DFT results

AlH3Br(a) → AlH2Br(a) + H(a) on the Mo(110) facet / RPBE//rev-vdW-DF2 (remark: this method puts whole depositions too far uphill; a bond is so stretched that an adsorbate may be little more than its pieces) / reaction energy (each species adsorbed separately) -0.46 eV
gaseous ZrCpMe, name: (cyclopentadienyl)(methyl)zirconium / PBE0-D3(BJ)//ωB97X-D3(BJ) (remark: the singlet is spin-contaminated, so the true gap is probably about twice this) / electronic energy of the singlet relative to the triplet 0.15 eV
isolated system of one neutral helium atom and one neutral cadmium atom, lowest electronic state found, head-on collision, by centre-of-mass energy / scalar-relativistic LDA (remark: not checked against measurements) / distance of closest approach (at 1000 eV) 0.2782 Å / distance of closest approach (at 3000 eV) 0.157 Å
isolated system of one neutral cadmium atom and one neutral tungsten atom, lowest electronic state found, classical scattering by the repulsive part of the potential, by centre-of-mass energy / scalar-relativistic PBE0 (remark: not checked against measurements) / momentum-transfer cross section (at 100 eV) 5.39 Å² / momentum-transfer cross section (at 300 eV) 3.46 Å² / momentum-transfer cross section (at 1000 eV) 2.02 Å² / momentum-transfer cross section (at 3000 eV) 1.14 Å²